Simulation summary

RbCu3Ni4(P2O6F)(P2O7)3 (space group P1) by r²SCAN+U -> formation energy -2.06 eV per atom
GeNb2O6 (space group Cc) by r²SCAN -> formation energy -2.54 eV per atom
YIrS3 (space group Cmcm) by r²SCAN -> formation energy -1.41 eV per atom
Ni3As (space group Cmcm) by r²SCAN -> formation energy -0.15 eV per atom
CuRu2La3 (space group Pnma) by r²SCAN -> formation energy -0.19 eV per atom
AuCuPd5RuSc8 (space group P4/nmm) by r²SCAN -> formation energy -0.79 eV per atom
V2NiO6 (space group P2/m) by r²SCAN+U -> formation energy -2.09 eV per atom
Ni2Ga3 (space group P-3m1) by r²SCAN -> formation energy -0.36 eV per atom
Li2CdTiTe4 (space group I-42m) by r²SCAN+rVV10 -> formation energy -0.77 eV per atom
Fe8Sm9Ge12O48 (space group C2) by r²SCAN -> formation energy -2.37 eV per atom
BaSb2O4 (space group C2/m) by r²SCAN -> formation energy -1.98 eV per atom
BeZnSiO4 (space group R3) by HSE -> formation energy -2.53 eV per atom
In9Se8 (space group P-6m2) by r²SCAN+rVV10 -> formation energy -0.53 eV per atom
MgSr4SiTe2Se (space group P63/mmc) by r²SCANh -> formation energy -1.58 eV per atom
In4MgPbTe4I4 (space group P3m1) by r²SCAN+rVV10 -> formation energy -0.66 eV per atom
CuGeAsTe (space group P-3m1) by r²SCAN+rVV10 -> formation energy 0.03 eV per atom